{"compound": "freestanding (010)-oriented monoclinic HfO2 (P21/c) thin film with a thickness of 8 cation layers", "system": "bare", "method": "r²SCAN+rVV10", "remark": "not checked against measurements", "interlayer spacing between cation layers 1 and 2 (numbered from the surface, averaged over both faces) [angstrom]": 2.381, "interlayer spacing between cation layers 2 and 3 (numbered from the surface, averaged over both faces) [angstrom]": 2.634, "interlayer spacing between cation layers 3 and 4 (numbered from the surface, averaged over both faces) [angstrom]": 2.579, "interlayer spacing between cation layers 4 and 5 (numbered from the surface, averaged over both faces) [angstrom]": 2.602}
{"compound": "slab model of the orthorhombic Pca21 Hf0.5Zr0.5O2 (011) surface (free-standing, 12 cation layers)", "system": "polar axis c, Hf and Zr in alternate planes, with 3 H2O taken up on each face and 1 × (H⁺ taken off on the positive face and H⁺ added on the negative face) per 37 Å² cell", "method": "r²SCAN+rVV10", "remark": "not checked against measurements", "interlayer spacing between cation layers 1 and 2 (numbered from the positively polarized surface) [angstrom]": 1.648, "interlayer spacing between cation layers 2 and 3 (numbered from the positively polarized surface) [angstrom]": 1.850, "interlayer spacing between cation layers 3 and 4 (numbered from the positively polarized surface) [angstrom]": 1.758, "interlayer spacing between cation layers 4 and 5 (numbered from the positively polarized surface) [angstrom]": 1.801, "interlayer spacing between cation layers 5 and 6 (numbered from the positively polarized surface) [angstrom]": 1.771, "interlayer spacing between cation layers 6 and 7 (numbered from the positively polarized surface) [angstrom]": 1.797}